First-principles data

Calculations on orthorhombic BaSc2S4 (Pnma) (absolute temperature 600 K) with DFT (r2SCAN) yield a median phonon group velocity (heat-carrying modes, minimum-κ direction) of 2.4 km/s and a median τph (heat carriers, lowest-κ direction) of 9.2 ps.
With r2SCAN+rVV10, we obtain for K2NaAlAs2 (Ibam) (at 300 K) a median heat-carrier MFP of 19 nm, a median phonon group velocity (heat-carrying modes) of 2.2 km/s and a τ_median of heat-conducting phonons of 7.6 ps.
With r2SCAN+U, we obtain for monoclinic SrCo3(P2O7)2 (P21/c) an RMS atomic displacement (Sr, a axis, 298 K) of 0.081 Å, a root mean square displacement (RMSD) of Sr along the crystallographic b axis at 298 K of 0.104 Å, a u_rms,∥c(Sr, 298 K) of 0.084 Å, an RMS atomic displacement (Co, a axis, 298 K) of 0.078 Å, a root mean square displacement (RMSD) of Co along the crystallographic b axis at 298 K of 0.078 Å and a u_rms,∥c(Co, 298 K) of 0.073 Å.
Calculations on holes in monoclinic RhAsP (P21/c) with HSE06+SOC yield a Seebeck coefficient at 300 K and a carrier concentration of 1e+18 cm⁻³ of 482 uV/K, a Seebeck coefficient at 300 K and a carrier concentration of 1e+19 cm⁻³ of 287 uV/K, a Seebeck coefficient at 300 K and a carrier concentration of 1e+20 cm⁻³ of 109 uV/K and a Seebeck coefficient at 300 K and a carrier concentration of 1e+21 cm⁻³ of 42 uV/K.
With r2SCAN+U, we obtain for rhombohedral BiNi2ScO6 (R3) a u_rms,∥c(Bi, 298 K) of 0.059 Å, a root-mean-square displacement of bismuth perpendicular to the c axis at 298 K of 0.055 Å, a u_rms,∥c(Ni, 298 K) of 0.069 Å, a root-mean-square displacement of nickel perpendicular to the c axis at 298 K of 0.065 Å, a u_rms,∥c(Sc, 298 K) of 0.067 Å and a root-mean-square displacement of scandium perpendicular to the c axis at 298 K of 0.065 Å.
With HSE06+SOC, we obtain for tetragonal Ag2HgGeS4 (I-42m) a thermopower of the undoped material at 900 K assuming DOS-proportional scattering of -656 uV/K.
Calculations on monoclinic LaMnF5 (C2/c) with r2SCAN+U and HSE06 yield an εs of 9.1.
With hybrid DFT (HSE06), we obtain for the Sb 3d5/2 core level of monoclinic Sb2AsS2 (C2/m) a binding energy relative to the valence band maximum of 526.15 eV.
With DFT (r2SCAN), we obtain for trigonal CaMg2As2 (P-3m1) (absolute temperature 600 K) a lattice thermal conductivity along the a axis within a single 100 nm grain of 2.8 W m⁻¹ K⁻¹, a b-axis κph within one 100 nm crystallite of 2.8 W m⁻¹ K⁻¹ and a grain-interior phonon thermal conductivity parallel to c at 100 nm grain size of 2.2 W m⁻¹ K⁻¹.
Calculations on InGa7N8 (Cm) with DFT (r2SCAN) (remark: signs depend on the cell's orientation) yield a piezoelectric charge coefficient d11 of 3.0 pC/N, a piezoelectric charge coefficient d12 of -1.6 pC/N, a piezoelectric charge coefficient d13 of -1.5 pC/N, a piezoelectric charge coefficient d15 of 0.1 pC/N, a piezoelectric charge coefficient d24 of 1.6 pC/N and a piezoelectric charge coefficient d26 of -3.4 pC/N.
With HSE06+SOC, we obtain for electrons in Li2ZrF6 (P-31m) (remark: The electrons are so heavy that they may hop rather than move in bands, which the calculation assumes) a Seebeck coefficient at 600 K and a carrier concentration of 1e+18 cm⁻³ of -883 uV/K, a Seebeck coefficient at 600 K and a carrier concentration of 1e+19 cm⁻³ of -684 uV/K, a Seebeck coefficient at 600 K and a carrier concentration of 1e+20 cm⁻³ of -486 uV/K and a Seebeck coefficient at 600 K and a carrier concentration of 1e+21 cm⁻³ of -289 uV/K.
Calculations on B2 rhodium aluminide with DFT (r2SCAN) yield a superconducting transition temperature for μ* = 0.10 of 0.00 K and a superconducting transition temperature for μ* = 0.16 of 0.00 K.